Computed values

formula; case; theory; remark; Bader charge of the reacting Al atom at the transition state [e]; Bader charge of the reacting H atom at the transition state [e]
amorphous Al2O3 with 7.2 OH per nm²; reaction OH* + PhPO3H2 → C6H6O3P* + H2O (PhPO3H2 = phenylphosphonic acid), 1.11 nm² cell; r2SCAN+rVV10; "one patch of a glass that a learned potential made; the slab has a lower form"; 2.59; 0.66